DFT results

| Crystal | Symmetry | Method | Result |
|---|---|---|---|
| BrCl$_{4}$Np | P$\bar{1}$, triclinic | r²SCAN+rVV10 | sizes of spin moments (with spin-orbit coupling, Np) 1.99 μB; net spin moment (with spin-orbit coupling) 1.89 μB per formula unit |
| K4ScPu3S8 | R-3m | r²SCAN+rVV10 | sizes of spin moments (with spin-orbit coupling, Pu) 4.54 μB; net spin moment (with spin-orbit coupling) 14.54 μB per formula unit |
| GdTe$_{4}$U | Imm2, orthorhombic | r²SCAN+rVV10 | sizes of spin moments (with spin-orbit coupling, Gd) 7.04 μB; sizes of spin moments (with spin-orbit coupling, U) 2.18 μB |
| Br$_{6}$LiNa$_{2}$U | P2$_{1}$/c, monoclinic | r²SCAN+U | sizes of spin moments (with spin-orbit coupling, U) 2.67 μB; net spin moment (with spin-orbit coupling) 2.90 μB per formula unit |
| Rb2SrPuBr6 | P21/c | r²SCAN+U | sizes of spin moments (with spin-orbit coupling, Pu) 5.44 μB; net spin moment (with spin-orbit coupling) 5.87 μB per formula unit |
| Heusler Ir2MnAl | Fm-3m | r²SCAN | sizes of spin moments (with spin-orbit coupling, Mn) 3.75 μB |
| Br$_{6}$LiNaNp | P$\bar{3}$1c, trigonal | r²SCAN+rVV10 | sizes of spin moments (with spin-orbit coupling, Np) 2.82 μB |
| Br$_{6}$NaOs | C2/c, monoclinic | r²SCAN+rVV10 | sizes of spin moments (with spin-orbit coupling, Os) 1.52 μB |
| MnTe$_{2}$Zr$_{6}$ | P$\bar{6}$2m, hexagonal | r²SCAN | sizes of spin moments (with spin-orbit coupling, Mn) 2.79 μB; net spin moment (with spin-orbit coupling) 2.61 μB per formula unit |
| HfSc$_{9}$Zr$_{2}$ | P4/mmm, tetragonal | r²SCAN | sizes of spin moments (with spin-orbit coupling, Hf) 0.50 μB |
| F$_{6}$Pt | Pnma, orthorhombic | r²SCAN+rVV10 | sizes of spin moments (with spin-orbit coupling, Pt) 0.51 μB; sizes of spin moments (with spin-orbit coupling, F) 0.14 μB; net spin moment (with spin-orbit coupling) 1.55 μB per formula unit |
| MoNbTa$_{2}$Te$_{8}$ | Imm2, orthorhombic | r²SCAN+rVV10 | sizes of spin moments (with spin-orbit coupling, Nb) 0.26 μB; sizes of spin moments (with spin-orbit coupling, Mo) 0.37 μB |
| CoO$_{10}$Pa$_{4}$ | I4/m, tetragonal | r²SCAN+U | sizes of spin moments (with spin-orbit coupling, Co) 2.68 μB; sizes of spin moments (with spin-orbit coupling, Pa) 0.26 μB; net spin moment (with spin-orbit coupling) 1.51 μB per formula unit |
| Ca$_{3}$N$_{8}$Ta$_{3}$V | R$\bar{3}$m, rhombohedral | r²SCAN | sizes of spin moments (with spin-orbit coupling, V) 1.00 μB; net spin moment (with spin-orbit coupling) 1.35 μB per formula unit |
| Tl2Cu(SeO4)2·6H2O | P21/c | r²SCAN+U | sizes of spin moments (with spin-orbit coupling, Cu) 0.78 μB; net spin moment (with spin-orbit coupling) 1.00 μB per formula unit |
| GdOs2CP | Cmcm | r²SCAN | sizes of spin moments (with spin-orbit coupling, Gd) 6.93 μB |
| K$_{3}$O$_{6}$PuY$_{2}$ | C2/m, monoclinic | r²SCAN | sizes of spin moments (with spin-orbit coupling, Pu) 4.20 μB |
| Cl$_{6}$NaPuTl$_{2}$ | P2$_{1}$/c, monoclinic | r²SCAN+U | sizes of spin moments (with spin-orbit coupling, Pu) 4.54 μB; net spin moment (with spin-orbit coupling) 4.85 μB per formula unit |
| RbTl4Np3O12 | Im-3m | r²SCAN | sizes of spin moments (with spin-orbit coupling, Np) 0.54 μB |
| Ag$_{2}$Br$_{8}$KNp | P$\bar{1}$, triclinic | r²SCAN+rVV10 | sizes of spin moments (with spin-orbit coupling, Np) 2.81 μB |
| TaFeSi | Pnma | r²SCAN | sizes of spin moments (with spin-orbit coupling, Fe) 2.18 μB |
| Br$_{8}$IrPb$_{2}$ | P$\bar{1}$, triclinic | r²SCAN+rVV10 | sizes of spin moments (with spin-orbit coupling, Ir) 0.03 μB |
| FeO$_{4}$Ta | Cmm2, orthorhombic | r²SCAN+U | sizes of spin moments (with spin-orbit coupling, Fe) 4.00 μB; net spin moment (with spin-orbit coupling) 1.67 μB per formula unit |
| ZnReF6 | R-3 | r²SCAN | sizes of spin moments (with spin-orbit coupling, Re) 1.46 μB |
| Cl$_{6}$MnU | P$\bar{3}$1c, trigonal | r²SCAN+U+rVV10 | sizes of spin moments (with spin-orbit coupling, Mn) 4.48 μB; sizes of spin moments (with spin-orbit coupling, U) 1.76 μB; net spin moment (with spin-orbit coupling) 6.87 μB per formula unit |
| Ag$_{2}$Br$_{6}$Pu | P2$_{1}$/c, monoclinic | r²SCAN+rVV10 | sizes of spin moments (with spin-orbit coupling, Pu) 3.87 μB; net spin moment (with spin-orbit coupling) 3.86 μB per formula unit |
| Ba2CaCu2HgO6 | P4/mmm | r²SCAN+U | sizes of spin moments (with spin-orbit coupling, Cu) 0.56 μB |
| InK$_{4}$Np$_{3}$Se$_{8}$ | R$\bar{3}$m, rhombohedral | r²SCAN+rVV10 | sizes of spin moments (with spin-orbit coupling, Np) 3.53 μB; net spin moment (with spin-orbit coupling) 11.55 μB per formula unit |
| Cl$_{6}$InPuTl$_{2}$ | P2$_{1}$/c, monoclinic | r²SCAN+U | sizes of spin moments (with spin-orbit coupling, Pu) 4.55 μB; net spin moment (with spin-orbit coupling) 4.85 μB per formula unit |
| LiHgPu2O8 | Cmmm | r²SCAN | sizes of spin moments (with spin-orbit coupling, Pu) 1.30 μB; net spin moment (with spin-orbit coupling) 2.77 μB per formula unit |
| Na$_{2}$O$_{6}$PuTl$_{3}$ | C2/m, monoclinic | r²SCAN+U | sizes of spin moments (with spin-orbit coupling, Pu) 1.15 μB |
| Ba2BiPuO6 | C2/m | r²SCAN | sizes of spin moments (with spin-orbit coupling, Pu) 2.60 μB |